First-principles data

a-SiO2 with an OH site density of 4.1 sites/nm², reaction OH* + HCOOH → O2CH* + H2O, 1.45 nm² cell
functional: ωB97M-V//r2SCAN+rVV10
remark: not checked against measurements; one patch of a glass that a learned potential made; other bonds change too; the slab has a lower form
reaction energy with the products still adsorbed, referenced to the separated reactants: -0.41 eV
ΔE_rxn (separated reactants → separated products): 0.07 eV
ΔE_des (gaseous product): 0.49 eV

Si–N bond-breaking reaction between HF2⁻ and a cluster mimicking silicon nitride (SiF3-NHSiH3) under aqueous conditions, 3 further explicit waters, etchant at 1 mol/L, associative path
functional: r2SCAN-D4/SMD//B3LYP-D4
remark: this method missed its lab check; ωB97M-V's Si-N barriers are far below those from measured etch rates
Gibbs free energy of activation ΔG‡ at 25 °C for the greatest climb from the reactants or any previously reached minimum (whether or not on the path): 28.5 kJ/mol
base-10 logarithm of the per-bond Eyring rate in s⁻¹ at 25 °C and an etchant concentration of 1 mol L⁻¹: 7.8

isolated neutral Fe–Re diatomic system, lowest electronic state found, relative to the separate atoms
functional: scalar-relativistic CCSD(T)
remark: not checked against measurements; lacks spin-orbit coupling, which matters here
V(r = 1 Å): 131.4 eV
V(r = 1.1 Å): 77.21 eV
V(r = 1.2 Å): 44.73 eV
V(r = 1.3 Å): 25.43 eV
V(r = 1.4 Å): 14.26 eV
V(r = 1.5 Å): 7.869 eV

3C-SiC (F-43m), Sc on Si's site, charge -1, no free-carrier scattering, 1e20 defects/cm³
functional: PBEsol (partly with r2SCAN force constants) + T-matrix and Boltzmann transport
remark: the same calculation in r2SCAN missed its lab check on dopants that give free carriers; may not be converged in the phonon mesh; from a small supercell, whose images affect the defect strongly
phonon thermal conductivity at 300 K with the defect's mass mismatch but unchanged force constants: 369 W m-1 K-1

cyclo[CH(Si)CHCHCHCH] adsorbate on Ni-terminated Ni2Si(100) in the δ phase (setting with b < a < c)
functional: r2SCAN+rVV10//rev-vdW-DF2
remark: the same calculation in rev-vdW-DF2 missed its lab check
formation energy referenced to gas-phase SiH4, CH4 and H2: 3.99 eV

one adsorbed Cu atom at a B-type step (triangular microfacet) of Cu(111) with an alternating Cu–Si step edge
functional: transition-state theory on RPBE with r2SCAN+rVV10's prefactor
remark: the same calculation in r2SCAN+rVV10 missed its lab check on barriers; the added element's arrangement is assumed; the prefactor is assumed, and may be tenfold off
frequency per pathway of exchange descent at the step edge at 25 °C: 1.5e+08 s⁻¹
frequency per pathway of exchange descent at the step edge at 100 °C: 1.1e+09 s⁻¹
frequency per pathway of exchange descent at the step edge at 250 °C: 9.5e+09 s⁻¹
frequency per pathway of exchange descent at the step edge at 400 °C: 3.2e+10 s⁻¹

LaNiSn (Pnma), r2SCAN structure, axes b < c < a
functional: r2SCAN + spin-orbit coupling
resistivity–mean free path product for transport along a, constant-λ approximation: 19.1 ×10⁻¹⁶ Ω m²
(ρ₀λ)_b, constant mean free path: 21.9 ×10⁻¹⁶ Ω m²
ρ₀λ product along c (constant mean free path approximation): 31.7 ×10⁻¹⁶ Ω m²
resistivity-mean free path product ρλ in the constant-λ approximation (from the orientationally averaged conductivity): 23.2 ×10⁻¹⁶ Ω m²

a-Si3N4 with 4.3 NH2/nm² and 4.3 NH/nm², reaction [C2H3O2]* + HfCp2Cl2 → Cl* + [C2H3O2]Hf(C5H5)2Cl (HfCp2Cl2 = dichlorobis(cyclopentadienyl)hafnium) at a full inhibitor layer of acetic acid (bound by AcOH + NH2* → C2H3O2* + NH3; 4.3 per nm²), 1.16 nm² cell, gas at 10 Pa
functional: transition-state theory on ωB97M-V//r2SCAN+rVV10
remark: not checked against measurements; from a constrained structure, not a true saddle; its edge-sharing tetrahedra may be unusually reactive; one patch of a glass that a learned potential made; the slab has a lower form; with estimated vibrations
Arrhenius activation energy of the reaction from the adsorbed state at 250 °C: 2.43 eV
common logarithm of the forward reaction rate coefficient (per second, from the adsorbed state) at 250 °C: -12.1
decadic logarithm of the reaction probability per incident molecule at 250 °C: -20.4

the gas-phase ion-pair formation e⁻ + MoFCl4 → MoCl4⁺ + F⁻ + e⁻
functional: r2SCAN-D4//ωB97X-D3(BJ)
remark: not checked against measurements
thermochemical reaction threshold ΔE(0 K): 8.91 eV

one Bi atom on free-standing graphene with a four-atom hole (one C and its three neighbours) whose 6 rim atoms each carry one H, where it lands, in a periodic sheet of 74 atoms
functional: r2SCAN+rVV10
vacuum level on the atom's side minus Fermi level: 4.04 eV

the reaction CH3CH* → CH3* + CH* on Ru/Si-terminated CsCl-type RuSi(110)
functional: rev-vdW-DF2
breaking C–C bond length in the transition state: 1.97 Å
imaginary frequency of the transition state (magnitude, rigid slab): 496 1/cm
net Bader charge of the adsorbate at the transition state: -0.99 e
ZPVE correction to the forward barrier height: -0.04 eV

Bi_3 supported on single-layer h-BN, unreacted with the surface
functional: GGA-PBEsol
remark: the same calculation in r2SCAN+rVV10 missed its lab check
energy of the heaped or upright form less the flat-lying form: 0.05 eV

dissociative ionization of gaseous CoCl2(NH2) by electron impact to give CoCl2 + NH2⁺ + 2 e⁻
functional: r2SCAN-D4//ωB97X-D3(BJ)
remark: not checked against measurements
thermochemical reaction threshold ΔE(0 K): 13.01 eV

monoclinic HfO2(010) between TiN(001) electrodes, Hf atom (bonded to 4 O at 2.02 to 2.30 Å, 1 C at 2.06 Å and 1 N at 2.19 Å; bonded to the added C; 2.3 Å into the monoclinic HfO2(010) from the electrode's outer plane) at C on O's site (2.2 Å into the monoclinic HfO2(010) from the electrode's outer plane) in a stack
functional: r2SCAN meta-GGA
remark: one small model of the interface; the stack has a lower, rebuilt form; includes a wider rearrangement of the stack
ground-state Bader charge of Hf: 2.47 e
change in the atom's electron count on creating its core hole, for bands within about 1 eV of the Fermi level: 0.30

amorphous InGaZnO4 (cooled at 3 K/ps), In atom (bonded to 5 O; 3.44 Å from the defect) at an O vacancy holding two H (charge 0; as two H on metals; the missing O was bonded to 3 In and 1 Zn; nearest metals Zn at 1.9 Å, In at 2.2 Å, In at 2.2 Å, In at 2.3 Å and Ga at 3.1 Å)
functional: LAK on r2SCAN geometries
remark: such values missed their lab check, which had only other elements; a learned potential made the glass
¹¹⁵In C_Q: 135 MHz

reaction MoO2I2(g) + 2 NH3(g) → Mo(s) + N2(g) + 2 H2O(g) + 2 HI(g)
functional: rev-vdW-DF2
remark: this method missed its lab check, putting depositions too far uphill
electronic reaction energy ΔEr: 2.26 eV
ΔG_rxn (200 °C, each gas at 1 bar): 0.72 eV
ΔG_rxn (300 °C, each gas at 1 bar): 0.46 eV
ΔG_rxn (400 °C, each gas at 1 bar): 0.20 eV